Calculated properties

reaction of the OH⁻ anion with SiF₃–N(CH₃)₂ (model compound for SiCN) that cleaves the Si–N linkage in water, with 3 extra explicit water molecules and 1 M etchant, via an associative route by DLPNO-CCSD(T)/CBS//B3LYP-D4 plus ωB97M-V/SMD solvation (remark: this method missed its lab check; the change with temperature is unreliable; ωB97M-V's Si-N barriers are far below those from measured etch rates) → log10(k_Eyring/s⁻¹) per bond at 80 °C with 1 mol/L etchant 4.1
Al₂O₃ monolayer (α-In₂Se₃ prototype), in a form with sixfold metals and the middle anion off-centre, on its own relaxed lattice by r2SCAN+rVV10 (remark: not checked against measurements) → total energy minus that of the polar structure -59.35 meV per 5-atom cell
dissociation of adsorbed BH₃ to adsorbed BH₂ and H on Mo(110) with 2.3 preadsorbed acetylacetonate ligands per nm², 1.75 nm² cell, acac: acetylacetonate by rev-vdW-DF2 (remark: not checked against measurements; the layer rearranges into a higher form than its reference, and a lower one may exist; the layer has a lower arrangement that the search missed) → ΔE_rxn (species adsorbed separately) 0.00 eV
single Pt adatom on 1.5% biaxially tensile-strained Ni(111) by transition-state theory on RPBE (remark: not checked against measurements; the adatom is metastable, as it's lower once it enters or rearranges the surface; only a scale, as the barrier is under 3 kT) → jump rate per path along the easiest diffusion direction at 100 °C 1.1e+11 s⁻¹, jump rate per path along the easiest diffusion direction at 250 °C 2.3e+11 s⁻¹, jump rate per path along the easiest diffusion direction at 400 °C 3.5e+11 s⁻¹
the reaction CoCp(CO)2(g) + 2 SiH3N(CH3)2(g) → CoSi2(s) + CpH(g) + 2 HN(CH3)2(g) + 2 CO(g) + 3/2 H2(g) by rev-vdW-DF2 (remark: this method missed its lab check, putting depositions too far uphill) → electronic contribution to the reaction energy 0.50 eV, free energy of reaction, ΔGr, at 200 °C and a partial pressure of 1 bar for each gas -1.58 eV, free energy of reaction, ΔGr, at 300 °C and a partial pressure of 1 bar for each gas -2.01 eV, free energy of reaction, ΔGr, at 400 °C and a partial pressure of 1 bar for each gas -2.44 eV
cubic AlSb (aluminum antimonide) (F4̄3m), Si_Sb at the Sb core of the 30° Shockley partial dislocation, Burgers vector 1/6⟨112⟩, line along ⟨110⟩, glide plane (111), core structure: glide set, with its core atoms paired along the line, one defect per 17.5 Å of line by DFT (r2SCAN) (remark: this method missed its lab check in Si; includes the potential of a charged line, which depends on the cell) → defect–dislocation binding energy at EF = EV + 0.14 eV, positive for attraction 0.37 eV, defect–dislocation binding energy at EF = EV + 0.78 eV, positive for attraction 0.37 eV
bare GaN(101̄0) surface, ordered monolayer of the carboxylic acid C5H10O2 (R-COOH → RCOO* + H*, R = butyl, H* on a surface anion), 4.06 molecules/nm², 2 per cell by BEEF-vdW on rev-vdW-DF2 geometries (remark: this kind of calculation missed its lab check; such changes were mostly too negative) → work function change upon coating (vacuum level shift, no band bending) -0.81 eV
hydrogen-passivated Si₀.₅Ge₀.₅(100)-2×1 surface with a single H bonded to every dimer atom, etch step (*Ge)2(*GeH)SiH + HCl(g) → (*Ge)(*GeH)SiHCl + *GeH (HCl breaking the Si-Ge back bond), attack on the 2.38 Å bond of the Si with pre-reaction bonds to H (1.49 Å) and Ge (2.38, 2.39, 2.45 Å), in a cell of 1.22 nm² by transition-state theory on RPBE//r2SCAN+rVV10 (remark: r2SCAN+rVV10 missed its lab check on barriers; a lower path may exist; one random arrangement of the alloy) → log10 of the elementary-step rate per free surface site in s⁻¹ from the gas at p = 1 Torr and T = 25 °C -25.7, log10 of the elementary-step rate per free surface site in s⁻¹ from the gas at p = 1 Torr and T = 250 °C -13.2, log10 of the elementary-step rate per free surface site in s⁻¹ from the gas at p = 1 Torr and T = 600 °C -6.5